Crystal & Symmetry & Method & Shear modulus G [GPa] & Young's modulus [GPa] \\
\hline
beta-K$_2$Te$_2$ & - & r2SCAN+rVV10 & 7 & 19 \\
Fe$_2$Er$_2$Ge$_2$C & C2/m & DFT (r2SCAN) & 61 & 155 \\